Calculated properties

According to r2SCAN meta-GGA, the (010) surface of NiCu2Sn4 (C2/m) (8.2 Å film) has a calculated electronic band gap of 0.0 eV.